DFT results

When Ba2ZrTiO6 (space group P4/mmm) (uniaxially strained by +1.6% along [110]) is calculated with r²SCAN, the computed lowest direct band-gap energy E_dir is 2.345 eV. We ran HSE06 on Ba2CeTiO6 (space group P4/mmm) (in the unit cell of Ba2CeZrO6) and found that its computed lowest direct band-gap energy E_dir is 3.465 eV. When L12 Pt3Zn (space group Pm-3m) (on the lattice of Pt3Ag) is calculated with PW91, the K_0 is 155 GPa. When CsNaPdI2Br4 (space group I-4m2) (at 1.5 GPa) is calculated with r²SCAN, the computed lowest direct band-gap energy E_dir is 0.675 eV. We ran r²SCAN on Pt6TiSi2 (space group P-6) (under biaxial strain of -3% in the (0001) plane, other dimensions fixed) and found that its mean density of states in a window of roughly ±0.2 eV centred on E_F is 0.197 states/eV per atom, its energy relative to the unstrained structure is 47.63 meV/atom and its average of the two in-plane principal stresses (tension taken as positive) is -18.30 GPa. When TaSbI (space group P3m1) (in the unit cell of TaAsI) is calculated with PBE+D3(BJ), the average nearest-neighbor distance is 2.763 Å and the average Sb-site bond length (3 nearest neighbors) is 2.747 Å. We ran r²SCAN on BC8 Ge (-1% (111) biaxial strain) and found that its mean density of states in a window of roughly ±0.2 eV centred on E_F is 0.152 states/eV per atom. We ran PBEsol on Ge2SeTe (space group P4/mmm) and found that its lowest zone-center optical phonon frequency (negative if imaginary) is -99.49 cm-1. When Ba2LaAg5Se6 (space group C2/m) (in the unit cell of Ba2LaAg5S6) is calculated with PBEsol, the m_e* is 0.48 m₀. We ran PBE on LiCo3Fe3Ge4 (space group R3m) (+1% biaxial strain in the (11-20) plane) and found that its length of lattice vector c is 19.31 Å, its density is 7.587 g/cm3, its average nearest-neighbor distance is 2.429 Å, its min. Ge–1NN distance is 2.399 Å, its first-shell Ge bond distance (max.) is 2.582 Å and its strain component in the direction normal to (11-20) is -0.665 %. When fcc Ir (space group Fm-3m) is calculated with r²SCAN, the mean density of states in a window of roughly ±0.2 eV centred on E_F is 0.873 states/eV per atom, the average Fermi velocity is 8.242 10⁵ m/s, the polycrystalline shear modulus in the Voigt-Reuss-Hill approximation is 232.8 GPa, the E_VRH is 576.0 GPa, the second-order elastic constant C11 is 621.0 GPa and the second-order elastic constant C12 is 236.9 GPa. In the lab, it shows a shear modulus of 209.7 GPa, a Young's modulus of 510 GPa (298 K, annealed), a C11 of 580 GPa (single crystal, 300 K) and a C12 of 242 GPa (fcc, 298 K). When Mo2Se3Te (space group P3m1) (+2.4% uniaxial strain along [11-20]) is calculated with PBE+D3(BJ), the unit cell dimension a is 3.339 Å, the length of lattice vector c is 12.91 Å, the density is 7.310 g/cm3, the average nearest-neighbor distance is 2.557 Å, the min. Mo–1NN distance is 2.523 Å and the first-shell Mo bond distance (max.) is 2.712 Å.